Simulation summary

the O-site N dopant in amorphous InGaZnO (In/Ga/Zn = 5/1/3) (O site originally coordinated by two Zn at 1.91 and 1.98 Å and two In at 2.16 and 2.23 Å) was studied in HISS (remark: a learned potential made the glass; not checked against measurements, and a related check on crystals missed; one site in one model), where its reaction energy for filling the oxygen vacancy with ½N₂ (charge state 0 → -1, Fermi level at the CBM, negative if favorable) equals -0.69 eV and its reaction energy for filling the oxygen vacancy with ½N₂ (charge state +2 → -1, Fermi level at the CBM, negative if favorable) equals -0.73 eV.
the O-site N dopant in amorphous InGaZnO (In/Ga/Zn = 3/2/1) (fourfold O site in the pristine host, with Ga at 1.97 Å and In at 2.12, 2.19 and 2.22 Å) was studied in HISS (remark: a learned potential made the glass; not checked against measurements, and a related check on crystals missed; one site in one model), where its reaction energy for filling the oxygen vacancy with ½N₂ (charge state 0 → -1, Fermi level at the CBM, negative if favorable) equals -0.41 eV and its reaction energy for filling the oxygen vacancy with ½N₂ (charge state +2 → -1, Fermi level at the CBM, negative if favorable) equals -0.80 eV.
the O-site N dopant in amorphous InGaZnO (In/Ga/Zn = 2/3/1) (O site originally coordinated by two Ga at 1.95 and 2.12 Å and two In at 2.13 and 2.30 Å) was studied in r²SCAN (remark: a learned potential made the glass; not checked against measurements, and a related check on crystals missed; one site in one model), where its reaction energy for filling the oxygen vacancy with ½N₂ (charge state 0 → -1, Fermi level at the CBM, negative if favorable) equals -0.17 eV and its reaction energy for filling the oxygen vacancy with ½N₂ (charge state +2 → -1, Fermi level at the CBM, negative if favorable) equals 0.01 eV.
Cl on O's site in amorphous Ga2O3 (at an O site originally bonded to Ga at 1.83 Å, Ga at 1.91 Å, Ga at 1.92 Å) was studied in r²SCAN (remark: a learned potential made the glass; not checked against measurements; one site in one model), where its reaction energy for filling the oxygen vacancy with ½Cl₂ (charge state 0 → +1, Fermi level at the CBM, negative if favorable) equals -1.54 eV and its reaction energy for filling the oxygen vacancy with ½Cl₂ (charge state +2 → +1, Fermi level at the CBM, negative if favorable) equals -2.34 eV.
N on O's site in amorphous In-Ga-Zn oxide (In:Ga:Zn = 2:1:1) (at an O site originally bonded to Ga at 1.83 Å, Ga at 1.84 Å, Zn at 2.03 Å) was studied in HISS (remark: a learned potential made the glass; not checked against measurements, and a related check on crystals missed; one site in one model), where its reaction energy for filling the oxygen vacancy with ½N₂ (charge state 0 → -1, Fermi level at the CBM, negative if favorable) equals -0.44 eV and its reaction energy for filling the oxygen vacancy with ½N₂ (charge state +2 → -1, Fermi level at the CBM, negative if favorable) equals -0.29 eV.
Within r²SCAN, the O-site F dopant in amorphous InGaZnO (In/Ga/Zn = 4/2/3) (site mean) (remark: a learned potential made the glass; not checked against measurements) is found to have a reaction energy for filling the oxygen vacancy with ½F₂ (charge state 0 → +1, Fermi level at the CBM, negative if favorable) of -4.89 eV.
Within HSE06 (relaxed in HSE06), the O-site F dopant in amorphous InGaZnO (In/Ga/Zn = 1/2/1) (O site originally coordinated by two Ga at 1.82 and 1.90 Å and one In at 2.20 Å) (remark: a learned potential made the glass; not checked against measurements; one site in one model) is found to have a reaction energy for filling the oxygen vacancy with ½F₂ (charge state 0 → +1, Fermi level at the CBM, negative if favorable) of -4.25 eV and a reaction energy for filling the oxygen vacancy with ½F₂ (charge state +2 → +1, Fermi level at the CBM, negative if favorable) of -4.31 eV.
nitrogen incorporated in place of oxygen in an amorphous In-Ga-O network (In-to-Ga ratio of 1 to 2) (where the host O had one 1.82 Å bond to Ga and two bonds to In of 2.10 and 2.21 Å) was studied in HISS (remark: a learned potential made the glass; not checked against measurements, and a related check on crystals missed; one site in one model), where its reaction energy for filling the oxygen vacancy with ½N₂ (charge state 0 → -1, Fermi level at the CBM, negative if favorable) equals -0.17 eV and its reaction energy for filling the oxygen vacancy with ½N₂ (charge state +2 → -1, Fermi level at the CBM, negative if favorable) equals -1.49 eV.
the O-site N dopant in amorphous InGaZnO (In/Ga/Zn = 3/1/1) (site mean) was studied in DD-PBE0 (remark: a learned potential made the glass; not checked against measurements, and a related check on crystals missed; the sites that gave a value needn't be typical), where its reaction energy for filling the oxygen vacancy with ½N₂ (charge state +2 → -1, Fermi level at the CBM, negative if favorable) equals 0.34 eV.
Within HISS, nitrogen incorporated in place of oxygen in an amorphous Ga-Zn-O network (Ga-to-Zn ratio of 1 to 5) (fourfold O site in the pristine host, with Ga at 1.82 Å and Zn at 1.96, 2.02 and 2.38 Å) (remark: a learned potential made the glass; not checked against measurements, and a related check on crystals missed; one site in one model) is found to have a reaction energy for filling the oxygen vacancy with ½N₂ (charge state 0 → -1, Fermi level at the CBM, negative if favorable) of -0.42 eV and a reaction energy for filling the oxygen vacancy with ½N₂ (charge state +2 → -1, Fermi level at the CBM, negative if favorable) of -2.65 eV.
Within HSE06, substitutional F at the O site in low-density amorphous InGaZnO₄ (ρ = 5.24 g/cm³) (O site originally coordinated by two Ga at 1.86 and 1.90 Å and two Zn at 2.03 and 2.27 Å) (remark: a learned potential made the glass; not checked against measurements; one site in one model) is found to have a reaction energy for filling the oxygen vacancy with ½F₂ (charge state 0 → +1, Fermi level at the CBM, negative if favorable) of -4.26 eV and a reaction energy for filling the oxygen vacancy with ½F₂ (charge state +2 → +1, Fermi level at the CBM, negative if favorable) of -3.86 eV.
Within DD-PBE0, F on O's site in amorphous In-Ga-Zn oxide (In:Ga:Zn = 5:1:6) (at an O site originally bonded to Zn at 2.02 Å, In at 2.14 Å, Zn at 2.24 Å, In at 2.36 Å) (remark: a learned potential made the glass; not checked against measurements; one site in one model) is found to have a reaction energy for filling the oxygen vacancy with ½F₂ (charge state 0 → +1, Fermi level at the CBM, negative if favorable) of -4.12 eV and a reaction energy for filling the oxygen vacancy with ½F₂ (charge state +2 → +1, Fermi level at the CBM, negative if favorable) of -4.58 eV.